Calculated properties

Q: What does DFT-LDA give for the neutral vacancy (site 2 of 2) in C (space group R-3m) (36-atom cell) (remark: doubtful: the moment doesn't fit the electron count, so bands are partly filled on this k-mesh)?
A: The total spin moment per cell is 1.472 μB and the highest spin magnetic moment among all atomic sites is 0.347 μB.

Task: estimate the DFT (PBEsol) result for a neutral Si vacancy in Ge5Si (space group P-3m1) (36-atom cell) (remark: doubtful).
Answer: total spin moment per cell 0.399 μB and highest spin magnetic moment among all atomic sites 0.029 μB

Q: What does DFT (PBE) give for a Pt-on-Co substitution in CsCl-type CoSi (25% Pt)?
A: The total spin moment per cell is 1.237 μB and the highest spin magnetic moment among all atomic sites is 0.406 μB.

Task: estimate the HSE06 hybrid DFT result for a neutral P vacancy (next to 3 Ag and 6 Ca) in Ag3Ca3AsP2 (space group P3) (27-atom cell) (remark: doubtful).
Answer: total spin moment per cell 1 μB

Task: estimate the DFT (PBE) result for N substituting for O (next to 2 Hf) in HfZrO4 (space group P-4m2) (under -1% of biaxial strain in the (001) plane, 25% N) (remark: doubtful: the moment doesn't fit the electron count, so bands are partly filled on this k-mesh).
Answer: total spin moment per cell 0.545 μB and highest spin magnetic moment among all atomic sites 0.244 μB

Q: What does r2SCAN meta-GGA give for a neutral Si vacancy (site 10 of 11) in GeSi11 (space group P3m1) (36-atom cell) (remark: doubtful)?
A: The total spin moment per cell is 0.125 μB and the highest spin magnetic moment among all atomic sites is 0.070 μB.

Q: What does DFT (PBEsol) give for a neutral Th vacancy in thorite (ThSiO4) (36-atom cell)?
A: The total spin moment per cell is 4 μB and the highest spin magnetic moment among all atomic sites is 0.391 μB.

Task: estimate the PBE+D3(BJ) result for a neutral Se-on-Ga antisite (site 4 of 4) in ordered GaTe0.75Se0.25 (space group P3m1) (under +2.25% of biaxial strain in the (0001) plane, 32-atom cell) (remark: doubtful: the moment doesn't fit the electron count, so bands are partly filled on this k-mesh).
Answer: total spin moment per cell 0.890 μB and highest spin magnetic moment among all atomic sites 0.213 μB

Task: estimate the RPBE result for a neutral Na vacancy in Na3SbO3 (space group I-43m) (28-atom cell).
Answer: total spin moment per cell 0.985 μB and highest spin magnetic moment among all atomic sites 0.074 μB

Q: What does DFT-LDA give for an Ag-on-Cd substitution in magnesium cadmium zinc oxide MgCdZn2O4 (space group Amm2) (1 in 4)?
A: The total spin moment per cell is 1 μB and the highest spin magnetic moment among all atomic sites is 0.298 μB.

Task: estimate the DFT (PBEsol) result for a neutral Si vacancy in ordered Ge0.75Si0.25 (space group P3m1) (36-atom cell) (remark: doubtful).
Answer: total spin moment per cell 0.245 μB and highest spin magnetic moment among all atomic sites 0.023 μB

Task: estimate the r2SCAN meta-GGA result for a Ba-on-La substitution in potassium lanthanum titanium oxide KLaTi2O6 (space group P4/mmm) (1 in 4) (remark: doubtful: the moment doesn't fit the electron count, so bands are partly filled on this k-mesh).
Answer: total spin moment per cell 0.552 μB and highest spin magnetic moment among all atomic sites 0.033 μB